Computed values

When ordered PtS0.75Te1.25 (#156) is calculated with r²SCAN+D3(BJ), the lattice constant a is 3.879 Å.
We ran HSE06 on the (10-10) Hf6Sn2Ge surface (#189) (film 13.1 angstroms in thickness) and found that its density of states within about 0.2 eV of the Fermi level is 0.465 states/eV per atom.